* ZrNb2Te6 [C2/m, No. 12]: r2SCAN+rVV10 largest atomic magnetic moment 0.39 μB, net magnetization 0.00 T, magnitude of the spin polarisation P at the Fermi energy 0.00 %, lowest energy among non-FM spin configurations, referenced to FM -12 meV per magnetic atom
* NbGa26As27 [F-43m, No. 216]: r²SCAN largest atomic magnetic moment 1.09 μB, net magnetization 0.00 T, lowest energy among non-FM spin configurations, referenced to FM -7 meV per magnetic atom
* Ni2VTe3 [P63/mmc]: r²SCAN (remark: the magnetic order is undecided) largest atomic magnetic moment 2.35 μB, net magnetization 0.00 T, magnitude of the spin polarisation P at the Fermi energy 0.00 %, lowest energy among non-FM spin configurations, referenced to FM -2 meV per magnetic atom
* MgZr [P4/mmm, No. 123]: r²SCAN largest atomic magnetic moment 0.49 μB, net magnetization 0.00 T, magnitude of the spin polarisation P at the Fermi energy 0.00 %, lowest energy among non-FM spin configurations, referenced to FM -9 meV per magnetic atom